First-principles data

Task: estimate the r2SCAN result for CsSc4FeOsTe2 in P4/mmm.
Answer: rigidity modulus 24 GPa and Young's modulus 59 GPa